First-principles data

Calculations on the neutral point defect Te(S) (site 1 of 4) in a sheet of Sb₆S₄Te₅ (30-atom host supercell) with DFT-PBEsol (remark: doubtful) yield an electron affinity (EA) of 4.22 eV.
With r2SCAN+rVV10, we obtain for the tetragonal Cd₂Hg₂ZnSe₅(100) surface in I4̄m2, #119 (d_slab = 8.5 Å) an electron affinity (EA) of 4.53 eV.
With HLE16, we obtain for the orthorhombic Cs₂TlSb(100) surface in Imm2, #44 (d_slab = 9.2 Å) an electron affinity (EA) of 1.24 eV.
Calculations on the rhombohedral MgBe₂Zn₂S₅(112̄0) surface in R3m, #160 (d_slab = 3.7 Å) with DFT-r2SCAN yield an electron affinity (EA) of 2.90 eV.
Calculations on an isolated sheet of rhombohedral PtSe₂ in R3̄m, #166 (1-layer slab) with v2-sregTM yield an electron affinity (EA) of 4.38 eV.
Calculations on the trigonal YScCu₂O₄(112̄0) surface in P3̄m1, #164 (d_slab = 8.4 Å) with r2SCAN+rVV10 yield an electron affinity (EA) of 1.64 eV.
Calculations on the tetragonal Cs₂PdHgCl₆(100) surface in I4/mmm, #139 (d_slab = 3.7 Å) with DFT-HSE06 yield an electron affinity (EA) of 3.60 eV.
Calculations on the orthorhombic Rb₂AgNbS₄(010) surface in Fddd, #70 (d_slab = 13.5 Å) with HISS+SOC yield an electron affinity (EA) of 2.75 eV.
With HISS, we obtain for a (100) film of CaAl2Se4 (about 7 Å thick (on the ordered crystal's own axes), with Te for the outermost Se) an electron affinity (EA) of 3.07 eV.
Calculations on the (110) surface of Mg2ZnN2 in I4/mmm (8.8 Å film) with DFT-HSE06 yield an electron affinity (EA) of 3.05 eV.
Calculations on the trigonal RbGaPH(112̄0) surface in P3m1, #156 (d_slab = 3.9 Å) with DFT-PBEsol yield an electron affinity (EA) of 1.53 eV.
Calculations on the tetragonal In₄GaAsSb₄(100) surface in I4̄m2, #119 (d_slab = 4.5 Å) with DFT-PBEsol yield an electron affinity (EA) of 4.02 eV.
Calculations on the orthorhombic Ag₂SnTe₃(010) surface in Fdd2, #43 (d_slab = 6.8 Å) with HISS yield an electron affinity (EA) of 5.29 eV.
Calculations on an isolated sheet of orthorhombic InPbClI₂ in Cmcm, #63 (1-layer slab) with SOGGA yield an electron affinity (EA) of 3.35 eV.
With DFT-PBEsol, we obtain for the baddeleyite-type ScOF(010) surface (d_slab = 7.7 Å) an electron affinity (EA) of 1.15 eV.
With HISS, we obtain for the point defect Sb(Se) in a sheet of BiSeBr (1 of 12 replaced) (remark: doubtful) an electron affinity (EA) of 6.13 eV.
Calculations on Se substituting for S (site 3 of 5) in a sheet of Mo3S5Te (1 in 15) with r2SCAN+D3(BJ) (remark: doubtful) yield an electron affinity (EA) of 3.83 eV.
With DFT (LDA), we obtain for the rhombohedral RuTlF₆(112̄0) surface in R3̄m, #166 (d_slab = 3.8 Å) an electron affinity (EA) of 6.64 eV.
Calculations on the tetragonal Ti₂GeO₆(001) surface in P4₂/mnm, #136 (d_slab = 17.6 Å) with LDA+U yield an electron affinity (EA) of 4.32 eV.
Calculations on the rhombohedral MgCdSTe(112̄0) surface in R3m, #160 (d_slab = 10.8 Å) with HISS+SOC yield an electron affinity (EA) of 3.48 eV.
Calculations on the (100) surface of AgIBr2 in C2/m (7.4 Å film) with rMGGAC yield an electron affinity (EA) of 4.68 eV.
Calculations on an isolated sheet of monoclinic ordered SnS₁.₅Se₀.₅ in Cm, #8 (2 layers thick) with r2SCAN+D3(BJ) (remark: doubtful) yield an electron affinity (EA) of 5.40 eV.
With DFT-r2SCAN, we obtain for the (001) surface of GaAlCl4 in P21/c (14.1 Å film) an electron affinity (EA) of 2.62 eV.
With DFT-r2SCAN, we obtain for the trigonal SrMnTeO₆(112̄0) surface in P312, #149 (d_slab = 10.2 Å) an electron affinity (EA) of 4.90 eV.